First-principles data

polar orthorhombic (Pca21) Hf0.25Zr0.75O2 with Ce on 6.25% of the cation sites, stress-free, one quasi-random Zr23Hf7Ce2O64 cell, uniform polarization reversal with the polar and spacer layers swapping roles
functional: PBEsol
remark: not checked against measurements; another path to the same state is lower
switching barrier Eb: 96.2 meV per formula unit

a-HfO2 (6.7 OH/nm²), inhibitor layer of diethyl disulfide (bound by Et2S2 → Et2S2*), in-plane cell area 1.19 nm²
functional: r2SCAN+rVV10
remark: this method missed its lab check on layers' densities and losses; one more molecule would fit; one patch of a glass that a learned potential made; this layer may not form
reaction energy per molecule for raising the grafting density from 0 to 0.8 nm⁻²: -1.25 eV
reaction energy per molecule for raising the grafting density from 0.8 to 1.7 nm⁻²: -0.66 eV

β-silicon nitride, carbon on the silicon site (C_Si), zero net charge
functional: PBEsol
remark: its small supercell probably lowers the symmetry
d(C–N) to the closest N atom: 1.52 Å
spring constant for stretching between carbon and the closest nitrogen atom: 4.1 eV/Å²
C–N distance (2nd to 3rd nearest N atoms): 1.53 Å
radial force constant kr between C and each of the 2nd to 3rd closest neighbouring N atoms: 3.4 eV/Å²
C–N distance (4th nearest N atom): 1.54 Å
spring constant along the line from carbon to the 4th closest nitrogen atom: 3.9 eV/Å²

a-InZnO (In:Zn = 1:1), O atom (neighbours Zn at 1.85 Å (which has 3 O), In at 2.09 Å (5 O), Zn at 2.10 Å (4 O), Zn at 2.22 Å (4 O); 2.76 Å from the defect) at an O vacancy (charge 0; the missing O was bonded to 2 In and 3 Zn; nearest metals Zn at 1.7 Å, In at 2.0 Å, Zn at 2.2 Å, Zn at 2.6 Å and In at 2.6 Å)
functional: HSE06 on r2SCAN geometries
remark: such values missed their lab check; a learned potential made the glass
C_Q (e²qQ/h) of ¹⁷O: -1.26 MHz
quadrupolar asymmetry: 0.53